Computed values

DFT-LDA predicts that antifluorite dirubidium sulfide has a calculated minimum direct band gap of 2.225 eV.

PBE0 predicts that cubic YPtAs in F-43m, cubic (remark: doubtful: the run may have ended in a false, metastable or unconverged electronic or spin state) has a calculated minimum direct band gap of 0.518 eV.